Computed values

Y2PdSe (space group R-3m), (11-20) surface, 7.9 Å film by DFT (PBEsol) -> average DOS within approximately ±0.2 eV of the Fermi level 0.413 states/eV per atom
(1 1 0)-oriented CsBeCl3 surface (space group C2/m, monoclinic), 20.9 Å slab by HSE12 -> VBM depth below vacuum 7.68 eV